DFT results

crystal; space group; system; functional; remark; result
tetragonal SrInBi₂; P4/mmm; -; DFT-r2SCAN; -; bulk modulus 40 GPa
Ti8O13; R-3; -; Boltzmann equation in r²SCAN; -; mean width of the phonons, as a share of their frequency, at 600 K by the Boltzmann equation in r2SCAN 9.75 %
orthorhombic Li₃La₂Ni₂; Cmmm; -; linear response in r²SCAN; -; electron-phonon coupling λ 0.65
PdS2Cl6; P-1; (1-10) surface; r²SCAN+rVV10; -; surface energy 0.2 J/m2
orthorhombic Hf₃Nb₂B₆; Cmmm; -; linear response in r²SCAN; -; electron-phonon coupling λ 0.28
tetragonal PZT 50/50 (Pb₂ZrTiO₆); P4mm; -; DFT-r2SCAN; -; volume 14 Å³/atom
MgHgTe2; I-42d; temperature: 600, bands: hse06, carriers: holes, doping: 19; strained cells' levels (r²SCAN, without spin-orbit coupling); -; holes' deformation potential 1.0 eV
(010)-oriented monoclinic AgGe₂As₃ surface; Cc; -; DFT-r2SCAN; perhaps lowered by a distortion; surface energy 0.6 J/m2
zinc-blende ZnSe; -; -; an optimally tuned hybrid (PBE-based, with a spin-orbit correction); -; calculated excess of the least direct gap over the band gap, by the optimally tuned hybrid 0.00 eV
hexagonal TmCo₂Ga₃; P6/mmm; -; DFT-r2SCAN; 4f moments left out; net magnetic moment 0.0 μB/atom
Ti5VFe4; P4/mmm; (105) surface; DFT-r2SCAN; -; surface energy 2.5 J/m2
tetragonal lithium pyrosilicate (Li₆Si₂O₇); P-42₁m; start: r²SCAN; GW (G0W0@r²SCAN); -; calculated band gap 8.4 eV
monoclinic Cs₃BAsP; Cc; -; DFT-r2SCAN; -; net magnetic moment 0.0 μB/atom
tetragonal FeIrO₄; I4₁md; double counting: following, kelvin: 600; PBEsol+DMFT at 600 K, paramagnetic; -; "paramagnet's gap by DMFT 0.0 eV; paramagnet's largest lasting local moment along one axis by DMFT 4.16 μB; largest instantaneous local moment along one axis by DMFT 4.26 μB"
orthorhombic ZnGa₂GeN₄; Pmn2₁; -; r²SCAN with independent particles and HSE06's gap; -; "Abbe number 25.9; spread of the onset of absorption between polarisations 0.05 eV; electronic permittivity by independent particles 4.89; limiting solar efficiency of a film 500 nm thick 1.5 %; absorption coefficient at 589 nm 0.00 per μm"
YTaO4; I41/amd; -; DD-r²SCANH with spin-orbit coupling; -; excess of the least direct gap over the band gap by DD-r2SCANH 0.00 eV
CaPbTi2O6; Amm2; -; DFT-r2SCAN; -; net magnetic moment 0.0 μB/atom
SmRh3C; Pm-3m; -; DFT-r2SCAN; -; formation energy -0.5 eV/atom
rhombohedral ScInF₆; R-3; -; DFT-HSE06; -; calculated band gap 8.3 eV
tetragonal InGaN₂; I-42d; -; HSE06+D3; -; "highest vibration at Γ, without the longitudinal shift, in HSE06 682 cm⁻¹; scattering efficiency of the strongest Raman line above 50 cm⁻¹ in HSE06 142.1 10⁻⁹ per cm and steradian; share of the strongest Raman line in the spectrum's area, in HSE06 41 %; scattering efficiency of all the Raman lines above 50 cm⁻¹, longitudinal ones aside, in HSE06 349.7 10⁻⁹ per cm and steradian"
Sc2S; P4/nmm; -; DFT-r2SCAN; -; "spin polarisation of the current, negative for the minority spin 12 %; lowest plasma frequency of any direction 2.12 eV; highest plasma frequency of any direction 3.16 eV; resistivity times mean free path 23.6 10⁻¹⁶ Ω m²; resistivity times mean free path, along the best axis 19.7 10⁻¹⁶ Ω m²; resistivity times mean free path, along the worst axis 39.2 10⁻¹⁶ Ω m²"
hexagonal Sc₂Fe₃Si; P6₃/mmc; -; DFT-r2SCAN; -; formation energy -0.4 eV/atom
(10-14)-oriented rhombohedral Bi₁₀Te₃ surface; R-3m; -; DFT-r2SCAN; -; work function 4.1 eV
(110)-oriented cubic Cs₂HgAsBr₆ surface; Fm-3m; -; r²SCAN+rVV10; -; work function 5.0 eV
monoclinic CdSbSe₂Cl; C2/m; -; r²SCAN+rVV10; -; volume 26 Å³/atom
hexagonal AcSi₃; P6₃/mmc; -; DFT-r2SCAN; -; bulk modulus 75 GPa
rhombohedral magnesium orthotellurate (Mg₃TeO₆); R-3; gap: HSE06, wavelength: 193, thickness: 500; r²SCAN with independent particles and HSE06's gap, at long wavelengths; -; "long-wave refractive index by independent particles 1.75; long-wave birefringence by independent particles 0.004"
monoclinic Li₃Al₂CrO₆; C2/m; -; r²SCAN+U; -; bulk modulus 151 GPa
orthorhombic rubidium metavanadate (RbVO₃); Pbcm; -; r²SCAN+rVV10; -; "lattice thermal conductivity along a at 300 K by the Boltzmann equation in r2SCAN 0.77 W/(m K); lattice thermal conductivity along b at 300 K by the Boltzmann equation in r2SCAN 1.24 W/(m K); lattice thermal conductivity along c at 300 K by the Boltzmann equation in r2SCAN 2.04 W/(m K); free path beyond which half of the heat is carried at 300 K by the Boltzmann equation in r2SCAN 2.4 nm; mean lattice thermal conductivity with one isotope of each element at 300 K by the Boltzmann equation in r2SCAN 1.36 W/(m K); share of the heat-carrying phonons' scattering that is by four-phonon collisions at 300 K by the Boltzmann equation in r2SCAN 31.5 %"
trigonal BaMnTeO₆; P312; -; DFT-r2SCAN; the magnetic order is undecided; "largest atomic moment 2.52 μB; magnetisation 0.27 T"
monoclinic Ga₂Si₂O₇; C2/c; temperature: 450, grain: 33; Boltzmann equation in r²SCAN; -; "mean lattice thermal conductivity at 450 K by the Boltzmann equation in r2SCAN 7.95 W/(m K); mean width of the phonons, as a share of their frequency, at 450 K by the Boltzmann equation in r2SCAN 2.01 %; share of the lattice thermal conductivity that is tunnelling between modes at 450 K by the Boltzmann equation in r2SCAN 6.92 %; mean lattice thermal conductivity in grains of 33 nm at 450 K by the Boltzmann equation in r2SCAN 3.49 W/(m K)"
(21-31)-oriented hexagonal ScHf₃ surface; P6₃/mmc; -; DFT-r2SCAN; -; surface energy 2.0 J/m2